Cs<sub>2</sub>WS<sub>4</sub>(101) slab [#62], terminated by 2 S, with Cs beneath
functional: r2SCAN+rVV10
specific surface energy: 0.27 J/m²

ZnAl<sub>2</sub>GeN<sub>4</sub> [#121], neutral Ge monovacancy, Ge-rich
functional: r2SCAN
ΔM<sub>tot</sub>: 0.0 μB

NaPbB5O9 [P21/c], Fe on Na's site
functional: r2SCAN with HSE06 band edges
remark: further charges may be stable
number of unpaired electrons per defect of charge +2: 5
number of unpaired electrons per defect of charge +1: 4
number of unpaired electrons per defect of charge 0: 3
number of unpaired electrons per defect of charge -2: 3
number of unpaired electrons per defect of charge -3: 2

orthorhombic Ta<sub>3</sub>N<sub>5</sub>, Si replacing N, site 8f at 0 0.31 0.07
functional: HSE06
remark: further charges may be stable
transition level ε(+3/+1) measured from the VBM: 2.03 eV
transition level ε(+3/+1) measured down from the CBM: 0.21 eV
transition level ε(+1/−1) measured from the VBM: 2.15 eV
transition level ε(+1/−1) measured down from the CBM: 0.08 eV

brookite TiO<sub>2</sub>, Ga replacing Ti
functional: r2SCAN with HSE06 band edges
number of unpaired electrons per defect of charge +2: 1
number of unpaired electrons per defect of charge +1: 0.00
number of unpaired electrons per defect of charge -1: 0.00

LaCuO<sub>2</sub>(10-12) slab [#194], terminated by half a layer of O, with half a layer of O and CuO beneath
functional: r2SCAN
Δz of surface O (positive away from the slab center): -0.45 Å

NH<sub>4</sub>BPO<sub>4</sub>F(110) slab [#198], H-terminated, with H, half a layer of N<sub>2</sub>O<sub>2</sub>, 3 H and NH<sub>2</sub>BPO<sub>2</sub>F beneath
functional: r2SCAN
Δz of surface H (positive away from the slab center): 0.12 Å

monoclinic HfO<sub>2</sub> [#14], La replacing Hf next to Ca replacing Hf
functional: PBE0
binding energy for (Ca<sub>Hf</sub>–La<sub>Hf</sub>) (q = -3) formed from Ca<sub>Hf</sub> (q = -2) + La<sub>Hf</sub> (q = -1) (energy released on pairing): -0.30 eV

TeF4 [P212121], (103) surface, ending in half a plane of F over F (out of TeF3), half a plane of Te2F2, TeF2 (out of TeF3), 2 F, 2 F, half a plane of F and 2 F, from the bulk band edges
functional: HSE06
valence band maximum below the vacuum level: 9.16 eV

C<sub>14</sub>H<sub>14</sub>Cl<sub>2</sub>N<sub>4</sub>Pb [#13]
functional: r2SCAN+rVV10
formation energy from the elements: -0.10 eV atom⁻¹

BaAgScSe3 [P21/m], Ba vacancy, in the growth that favours it most
functional: r2SCAN+rVV10 with HSE06 band edges
formation energy (charge 0, Fermi level at VBM): 1.62 eV
formation energy (charge -1, Fermi level at VBM): 1.65 eV
formation energy (charge -2, Fermi level at VBM): 1.76 eV

trirutile-type NiTa<sub>2</sub>O<sub>6</sub>, Ni and Ta on each other's sites, charge: 0
functional: r2SCAN+U
site-exchange energy for two neighboring atoms: 0.83 eV

monoclinic ZrO<sub>2</sub> [#14], native O interstitial
functional: HSE06
remark: shallow levels aren't counted
most positive stable charge state: 2 e
lowest stable charge state: -2 e

PbUO<sub>2</sub>(SeO<sub>3</sub>)<sub>2</sub> [#26], native Pb interstitial, in the growth that favours it most
functional: r2SCAN with HSE06 band edges
remark: further charges may be stable
formation energy (charge +2, Fermi level at VBM): -2.54 eV

galena (PbS), (100) surface plane, PbS-terminated, with PbS beneath, from the bulk band edges
functional: HSE06
valence band maximum below the vacuum level: 4.36 eV
measured: PbS (Fm-3m): ionisation energy 5 eV (photoemission threshold)

rutile MnF2 [P42/mnm]
functional: r2SCAN+U
formation energy from the elements: -2.95 eV atom⁻¹
measured: formation enthalpy -189 kcal/mol (single crystal, 298 K)